## ordered AgCl₀.₅Br₀.₅ (R-3m, no. 166), +3% equibiaxial strain in (0001), other strain components zero
DFT-PBE results
remark: without LO-TO splitting
highest Γ-point phonon frequency: 134 cm-1